BaAgScTe2Se (Cmcm), silver vacancy diffusion, ion charge: 1, path: the easiest; HSE06 on a learned potential's paths; activation energy for migration: 0.95 eV
GaAs, V migration by the interstitial mechanism, zinc-blende, charge +2, unpaired electrons: 3; r2SCAN meta-GGA; 3D migration barrier: 1.44 eV